{"compound": "cadmium oxide (0001)", "space_group": "P63/mmc, #194", "system": "7.1 Å thick layer", "method": "TASK", "electron affinity [eV]": 3.3}
{"compound": "SnCs2Cl3Br (100)", "space_group": "I4mm, #107", "system": "11.0 Å thick layer", "method": "HISS+SOC", "electron affinity [eV]": 2.1}
{"compound": "arsenic", "space_group": "P-3m1, #164", "system": "2D sheet, 2 layers thick", "method": "PBEsol+D3(BJ)", "electron affinity [eV]": 4.0}
{"compound": "LaPTe", "system": "(010) thin film, approximately 8 Å thick, indexed in the ordered unit cell, with Se on the outermost Te sites", "method": "SCAN+rVV10", "electron affinity [eV]": 4.0}
{"compound": "Sn2Pb3S4Se (100)", "space_group": "I4mm, #107", "system": "4.2 Å thick layer", "method": "HISS+SOC", "electron affinity [eV]": 3.3}
{"compound": "Sr2CuWO6", "space_group": "I4/m", "system": "(100) surface, 5.4 Å film", "method": "r²SCAN", "electron affinity [eV]": 4.8}
{"compound": "Sn2BaTe3 (10-10)", "space_group": "P-3m1, #164", "system": "15.9 Å thick layer", "method": "GGA-PBEsol", "electron affinity [eV]": 3.9}
{"compound": "K3Cl2I", "space_group": "P-3m1", "system": "(11-20) surface, 4.6 Å film", "method": "HLE16", "electron affinity [eV]": 1.6}
{"compound": "YScO3", "space_group": "Pnma", "system": "(001) surface, 8.1 Å film", "method": "r²SCAN+D3(BJ)", "electron affinity [eV]": 1.9}
{"compound": "InCuMg2S4 (100)", "space_group": "I-42m, #121", "system": "8.4 Å thick layer", "method": "r²SCAN", "electron affinity [eV]": 3.8}
{"compound": "lithium zirconate (100)", "space_group": "Cmmm, #65", "system": "8.4 Å thick layer", "method": "HSE", "electron affinity [eV]": 1.1}
{"compound": "Ga2Ca3O6 (101)", "space_group": "I4/mmm, #139", "system": "7.4 Å thick layer", "method": "GGA-PBEsol", "electron affinity [eV]": 3.5}
{"compound": "Mo2SSe2Te", "space_group": "Cm, #8", "system": "2D sheet, 4 layers thick", "method": "rVV10", "remark": "doubtful", "electron affinity [eV]": 4.3}
{"compound": "SnPbS2 (100)", "space_group": "Pmmn, #59", "system": "4.1 Å thick layer", "method": "vdW-DF-cx", "electron affinity [eV]": 3.4}
{"compound": "α-gallium(III) oxide (11-20)", "system": "10.0 Å thick layer", "method": "GGA-PBEsol", "electron affinity [eV]": 5.6, "observed": "Ga2O3 (C2/m): electron affinity 4 eV"}
{"compound": "yttrium(III) telluride (001)", "space_group": "Fddd, #70", "system": "12.9 Å thick layer", "method": "HISS", "electron affinity [eV]": 3.7}
{"compound": "TlLu2F7 (100)", "space_group": "Cmmm, #65", "system": "3.4 Å thick layer", "method": "HISS", "electron affinity [eV]": 2.8}
{"compound": "tetragonal perovskite cesium strontium chloride (100)", "system": "11.6 Å thick layer", "method": "HSE12s", "electron affinity [eV]": 1.9}
{"compound": "Al2In2AsSb3 (010)", "space_group": "P1, #1", "system": "4.4 Å thick layer", "method": "r²SCAN", "electron affinity [eV]": 3.6}
{"compound": "SrN6 (010)", "space_group": "Fddd, #70", "system": "5.7 Å thick layer", "method": "TPSS", "electron affinity [eV]": 1.6}
{"compound": "silicon (001)", "space_group": "P21/m, #11", "system": "H-passivated thin film, t = 15.7 Å", "method": "HSE", "electron affinity [eV]": 3.7}
{"compound": "Cd3HgS3Se", "space_group": "Cm", "system": "(010) surface, 8.4 Å film", "method": "r²SCAN+D4", "electron affinity [eV]": 4.3}
{"compound": "CaZnSbH", "space_group": "R3m", "system": "(11-20) surface, 6.4 Å film", "method": "r²SCAN", "electron affinity [eV]": 3.3}
{"compound": "Mg2CaAsSb (11-20)", "space_group": "P3m1, #156", "system": "9.0 Å thick layer", "method": "MS-PBEl", "electron affinity [eV]": 2.8}